We ran r2SCAN+rVV10 on the reaction O-H* + SiMe3(OMe) → O-SiMe2(OMe)* + CH4 (first ligand exchange) on amorphous SiO2 with 4.1 OH per nm² (1.45 nm² cell) (remark: one patch of a glass that a learned potential made; the reference surface relaxed to a lower form) and found that its r(Si-O), bond formed, in the product geometry is 1.68 Å.